Simulation summary

Calculations on HfTi2C2N (space group P3m1) with MACE-MPA-0 (machine-learned potential) yield a shear modulus (Hill average) of 186.8 GPa, a Young's modulus (Hill average) of 452.8 GPa, an elastic constant C11 of 514.8 GPa, an elastic constant C12 of 140.3 GPa, an elastic constant C13 of 140.5 GPa and an elastic constant C33 of 484.8 GPa.
Calculations on MnSn4 (space group Im-3m, no. 229) with MACE-MPA-0 (machine-learned potential) yield a shear modulus (Hill average) of 27.96 GPa, a Young's modulus (Hill average) of 69.22 GPa, an elastic constant C11 of 88.28 GPa, an elastic constant C12 of 21.86 GPa, an elastic constant C44 of 24.92 GPa and a Poisson's ratio (Hill average) of 0.238.
With DFT-PBEsol, we obtain for MgZnSnO4 (space group Imma) a shear modulus (Hill average) of 70.69 GPa, a Young's modulus (Hill average) of 182.8 GPa, a Poisson's ratio (Hill average) of 0.293, a longitudinal speed of sound in a polycrystal of 6.552 km/s, a transverse speed of sound in a polycrystal of 3.546 km/s and an elastic Debye temperature of 522.0 K.
With MACE-MPA-0 (machine-learned potential), we obtain for ZrHfMo (space group I4mm, no. 107) a shear modulus (Hill average) of 31.02 GPa, a Young's modulus (Hill average) of 85.49 GPa, an elastic constant C11 of 185.8 GPa, an elastic constant C12 of 91.31 GPa, an elastic constant C13 of 86.52 GPa and an elastic constant C33 of 153.8 GPa.